First-principles data

Formula  Space group  Case  Theory  Remark  Result
KS<sub>3</sub>  No. 5  -  DFT-LDA  -  hole effective mass (harmonic mean over directions) 1.632 m₀
orthorhombic BeSiN2  Pna21  -1.5% biaxial strain in the (010) plane, other dimensions held  DFT (PBEsol)  -  hole effective mass (harmonic mean over directions) 0.760 m₀; E<sub>strained</sub> − E<sub>unstrained</sub> 7.302 meV per atom; mean biaxial stress (tension positive) -9.350 GPa
Ag2AlGaO4  P2/m  -  TASK  doubtful  hole effective mass (harmonic mean over directions) 0.809 m₀
Na<sub>2</sub>GaBO<sub>4</sub>  No. 82  -  DFT-LDA  -  hole effective mass (harmonic mean over directions) 2.809 m₀
CaZrIrAl  No. 216  -  DFT (PBEsol)  -  hole effective mass (harmonic mean over directions) 0.550 m₀; shear modulus (VRH average) 52.24 GPa; Young's modulus E in the Hill approximation 137.9 GPa; elastic stiffness c11 190.2 GPa; elastic stiffness c12 96.96 GPa
SrSnO3  Imma  -1% biaxial strain in the (100) plane  DFT (PBEsol)  doubtful  hole effective mass (harmonic mean over directions) 1.637 m₀
BaP<sub>2</sub>O<sub>4</sub>H<sub>4</sub>  No. 68  -  r2SCAN+D4  -  hole effective mass (harmonic mean over directions) 1.511 m₀
ordered CdS<sub>0.25</sub>Te<sub>0.75</sub>  No. 215  on the lattice of Hg4STe3  TASK  -  hole effective mass (harmonic mean over directions) 0.295 m₀